PET-OMAD-S+D3(BJ) (machine-learned potential) run on Sb₂S₃, nanosheet, both in-plane lattice constants changed by +1% finished: energy relative to the unstrained cell = 1.127 meV/atom, mean in-plane stress, positive in tension = 0.697 N/m
PET-MAD-S 1.6 (machine-learned potential) run on delta-WN, ε_biax = +2% in the (0001) plane, all other strains zero finished: energy relative to the unstrained cell = 17.75 meV/atom, mean in-plane stress, positive in tension = 13.24 GPa
DFT-PBE run on HgZnS2 [P3m1], -2% uniaxial strain along [11-20] finished: energy relative to the unstrained cell = 1.801 meV/atom, uniaxial stress, positive in tension = -1.155 GPa
DFT-PBEsol run on Au₂Ag₃In₃ [Pmm2], under uniaxial strain of -1.5% in the [100] direction (remark: doubtful) finished: energy relative to the unstrained cell = 0.775 meV/atom
MACE-MPA-0+D3(BJ) (machine-learned potential) run on ordered In₀.₅GaAl₀.₅O₃ [R3], under uniaxial strain of -2% in the [112̄0] direction finished: energy relative to the unstrained cell = 3.372 meV/atom, uniaxial stress, positive in tension = -5.229 GPa
SevenNet-0 (machine-learned potential) run on ordered Hf₀.₅Ti₀.₅O₂ [I4₁md], ε_biax = +2.25% in the (001) plane, all other strains zero finished: energy relative to the unstrained cell = 13.74 meV/atom, mean in-plane stress, positive in tension = 7.795 GPa
Stillinger-Weber (force field) run on ordered ZnS₀.₇₅Se₀.₂₅ [P3m1], (0001) in-plane biaxial strain of -1% finished: energy relative to the unstrained cell = 1.624 meV/atom, mean in-plane stress, positive in tension = -1.281 GPa
DFT-PBEsol run on α-Si3N4 [P31c], +0.5% uniaxial strain along [1-100] finished: energy relative to the unstrained cell = 0.238 meV/atom, uniaxial stress, positive in tension = 1.621 GPa
PET-OMAD-S (machine-learned potential) run on ordered Ta₀.₅Nb₀.₅Fe₂In [R3̄m], (0001) in-plane biaxial strain of -1.2% finished: energy relative to the unstrained cell = 4.885 meV/atom, mean in-plane stress, positive in tension = -4.775 GPa
MACE-MPA-0+D3(BJ) (machine-learned potential) run on InSbSe₂Te [R3m], (0001) in-plane biaxial strain of -2% finished: energy relative to the unstrained cell = 5.023 meV/atom, mean in-plane stress, positive in tension = -1.506 GPa
rigid-ion Morse (force field) run on ordered Sr₀.₅Ca₀.₅Zr₀.₅Ti₀.₅O₃ [I4̄], under uniaxial strain of +2% in the [100] direction finished: energy relative to the unstrained cell = 3.180 meV/atom, uniaxial stress, positive in tension = 4.012 GPa
PBE+D3(BJ) run on Se [P3₁21], under +3.6% shear between [0001] and [112̄0] finished: energy relative to the unstrained cell = 3.790 meV/atom, shear stress = 1.373 GPa
BLYP run on Mg2ZnO3 [P-3m1], -1.2% uniaxial strain along [0001] finished: energy relative to the unstrained cell = 1.368 meV/atom, uniaxial stress, positive in tension = -3.611 GPa
PET-OMat-S (machine-learned potential) run on ordered Sn₀.₂₅Si₀.₇₅ [P3̄m1], (101̄0) in-plane biaxial strain of -1% finished: energy relative to the unstrained cell = 2.373 meV/atom, mean in-plane stress, positive in tension = -1.556 GPa
PET-OMat-S (machine-learned potential) run on PbSnSSe [Pmm2], (001) in-plane biaxial strain of -1.5% finished: energy relative to the unstrained cell = 3.007 meV/atom, mean in-plane stress, positive in tension = -1.121 GPa
PET-OMat-S+D3(BJ) (machine-learned potential) run on ordered CdS₀.₇₅Se₀.₂₅ [R3m], (0001) in-plane biaxial strain of +1% finished: energy relative to the unstrained cell = 1.499 meV/atom, mean in-plane stress, positive in tension = 0.898 GPa
PET-OMat-S (machine-learned potential) run on Sc₂PBr₂Cl [Pmmm], (010) in-plane biaxial strain of -2% finished: energy relative to the unstrained cell = 9.246 meV/atom, mean in-plane stress, positive in tension = -3.209 GPa
PET-OMat-S (machine-learned potential) run on LiMnF₃ [R3̄], ε_biax = -1.5% in the (112̄0) plane, all other strains zero finished: energy relative to the unstrained cell = 2.133 meV/atom, mean in-plane stress, positive in tension = -2.019 GPa
GFN1-xTB (tight binding) run on ordered Ga₀.₇₅Al₀.₂₅N [P3m1], under uniaxial strain of +0.8% in the [0001] direction finished: energy relative to the unstrained cell = 0.451 meV/atom, uniaxial stress, positive in tension = 1.388 GPa
GFN1-xTB (tight binding) run on 4H-Ge [P63/mmc], -2.4% biaxial strain in the (0001) plane finished: energy relative to the unstrained cell = 13.09 meV/atom, mean in-plane stress, positive in tension = -3.680 GPa
DFT (LDA) run on ordered TlTa₀.₅Nb₀.₅O₃ [P4/mmm], under uniaxial strain of +1% in the [110] direction (remark: doubtful: it includes the strain energy of another functional's geometry) finished: energy relative to the unstrained cell = 2.517 meV/atom
CHGNet 0.3.0 (machine-learned potential) run on ordered Sc₀.₇₅Al₀.₂₅N [Pm], under uniaxial strain of +1% in the [100] direction (remark: doubtful) finished: energy relative to the unstrained cell = 1.282 meV/atom, uniaxial stress, positive in tension = 1.643 GPa
CHGNet 0.3.0 (machine-learned potential) run on ScAl3O6 [Cm], +1.2% biaxial strain in the (100) plane finished: energy relative to the unstrained cell = 2.331 meV/atom, mean in-plane stress, positive in tension = 2.925 GPa
DFT-PBE run on high quartz (SiO₂), (101̄0) in-plane biaxial strain of +1% finished: energy relative to the unstrained cell = 1.711 meV/atom, mean in-plane stress, positive in tension = 2.091 GPa